Task: estimate the DFT-LDA result for Y₄SiPTe₂ in P2/m (remark: doubtful: it includes the strain energy of another functional's geometry).
Answer: formation energy per atom -1.40 eV per atom

Task: estimate the hybrid DFT (HSE06) result for Bi3As5Te6 in Pm.
Answer: computed E_gap 0.00 eV

Task: estimate the DFT (PBEsol) result for HfNi₂Cu₃ in P6/mmm.
Answer: DOS near E_F (about ±0.4 eV) 0.558 states/eV per atom

Task: estimate the DFT (r2SCAN) result for Mg₂NiS₄ in Cmmm.
Answer: formation energy per atom -1.03 eV per atom

Q: What does r2SCAN+SOC give for the La₂SbSe (112̄0) surface in R3̄m (11.1 Å film)?
A: The computed E_gap is 0.00 eV.

Q: What does DFT (r2SCAN) give for the Zr₄GaSnC₂ (112̄0) surface in P6̄m2 (5.0 Å film) (remark: doubtful)?
A: The DOS near E_F (about ±0.2 eV) is 0.689 states/eV per atom.

Task: estimate the DFT (PBEsol) result for the PbBrI (100) surface in Pnma (8.7 Å film).
Answer: computed E_gap 2.48 eV

Task: estimate the DFT-LDA result for a neutral Te vacancy in a sheet of InSiTe3 (30-atom cell) (remark: doubtful).
Answer: electron affinity χ 4.68 eV

Q: What does EAM (force field) give for Co₅PdNi₆ in Cmmm (remark: without LO-TO splitting)?
A: The highest optical phonon frequency at Γ is 306 1/cm.

Q: What does DFT (PBEsol) give for K₂MnCl₆ in Fm3̄m?
A: The average electron effective mass is 0.76 m0.

Q: What does B1WC give for geikielite (MgTiO₃)?
A: The computed widest gap in the density of states around E_F is 5.105 eV and the computed energy of the lowest unoccupied state relative to the highest occupied state is 5.105 eV.
When it is measured, the band gap is 3.7 eV (298 K).

Task: estimate the r2SCAN+SOC result for the BaAuSn₃ (100) surface in I4mm (7.5 Å film) (remark: doubtful: it includes the strain energy of another functional's geometry).
Answer: surface energy per unit area 0.52 J m-2

Task: estimate the HSE12s result for an As atom occupying a Sn lattice site (site 2 of 3) in Ca₂RhIr₃Sn₄ in C222 (1 in 12).
Answer: DOS near E_F (about ±0.4 eV) 0.393 states/eV per atom

Q: What does r2SCAN+D3(BJ) give for hexagonal GaTe?
A: The a is 4.069 angstrom and the c lattice constant is 17.00 angstrom.
In the lab, it shows a = 4.02, c = 16.71 Å (hexagonal, layered).

Task: estimate the hybrid DFT (HSE06) result for Lu₅Sn₃ in P6₃/mcm.
Answer: DOS near E_F (about ±0.4 eV) 0.397 states/eV per atom

Task: estimate the HSE06+D3(BJ) result for a Sb atom occupying a Sn lattice site (site 1 of 3) in HfSn₃S₃Se₅ in P3m1 (1 in 9).
Answer: computed energy of the lowest unoccupied state relative to the highest occupied state 0.000 eV

Task: estimate the hybrid DFT (HSE06) result for LiSnBr₃ in R3c.
Answer: computed widest gap in the density of states around E_F 3.836 eV and computed energy of the lowest unoccupied state relative to the highest occupied state 3.836 eV

Q: What does hybrid DFT (HSE06) give for a neutral vanadium monovacancy in Mg₃VO₄ in Pm3̄m (32-atom cell, from the pure elements) (remark: doubtful: it includes the strain energy of another functional's geometry)?
A: The energy of formation is 1.32 eV.

Task: estimate the DFT (r2SCAN) result for a Rh atom occupying a Si lattice site in Si₂CN₄ in Aea2 (25% Rh).
Answer: total spin magnetic moment of the cell 1 μB and max. atomic spin moment m_s 0.439 μB

Q: What does hybrid DFT (HSE06) give for K₄Pd₂Te₃Se in Cm?
A: The mass density is 4.233 g/cm³, the average nearest-neighbor distance ⟨d_NN⟩ is 2.939 angstrom, the a is 12.64 angstrom, the lattice parameter b is 3.966 angstrom, the c lattice constant is 13.01 angstrom and the cell angle beta (conventional cell) is 90.18 deg.

Task: estimate the DFT (r2SCAN) result for Ta₃Nb₂Au in Cmmm.
Answer: DOS near E_F (about ±0.4 eV) 0.821 states/eV per atom and excess enthalpy over a mechanical mixture of Cmmm Nb₅Au and Cmmm Ta₅Au -13.47 meV atom⁻¹

Q: What does PET-MAD-S 1.6 (machine-learned potential) give for Fr₂AgAuCl₆ in I4/mmm?
A: The average volume per atom is 28.6 Å³ per atom.

Task: estimate the r2SCAN+SOC result for a neutral Se monovacancy (next to 1 Sn and 2 Ti) in TiSn₂PtSe₈ in P2/m (24-atom cell, from the pure elements) (remark: doubtful: it includes the strain energy of another functional's geometry).
Answer: energy of formation 1.46 eV

Q: What does r2SCAN+rVV10 give for SnZrO3 in R-3?
A: The average volume per atom is 17.2 Å³ per atom.

Q: What does DFT (r2SCAN) give for a neutral Sb antisite on the Bi site in BaZnBiSb in C2/m (32-atom cell)?
A: The DOS near E_F (about ±0.4 eV) is 0.196 states/eV per atom.

Task: estimate the r2SCAN+SOC result for the W₃GeSi₅ (110) surface in I4mm (4.6 Å film).
Answer: DOS near E_F (about ±0.2 eV) 0.672 states/eV per atom

Q: What does r2SCAN+D3(BJ) give for AgGaP₂Se₆ in C2?
A: The computed E_gap is 0.78 eV.
In the lab, AgGaP2Se6 (α, orthorhombic, Pbca) shows a band gap of 2.6 eV.

Task: estimate the hybrid DFT (HSE06) result for the Ni₄AgAl₅ (110) surface in P4/mmm (4.1 Å film).
Answer: E_vac − E_F 4.72 eV

Task: estimate the DFT (PBEsol) result for Nb₃Mo₃PtAl in R3.
Answer: DOS near E_F (about ±0.4 eV) 1.056 states/eV per atom

Task: estimate the DFT (PBEsol) result for the CrRu₃ (112̄0) surface in P6̄m2 (6.7 Å film) (remark: doubtful).
Answer: DOS near E_F (about ±0.2 eV) 1.208 states/eV per atom

Task: estimate the r2SCAN+SOC result for a neutral Mg antisite on the Ir site (4-fold site) in Mg₂Ir₅AlB₂ in P4/mbm (40-atom cell).
Answer: DOS near E_F (about ±0.4 eV) 0.248 states/eV per atom

Q: What does PBEsol+DMFT give for Ti6C3SO in C2?
A: The largest long-lived d-shell local moment in the paramagnetic state is 0.102 μB, the max. instantaneous d moment is 1.553 μB and the mass enhancement factor is 1.161.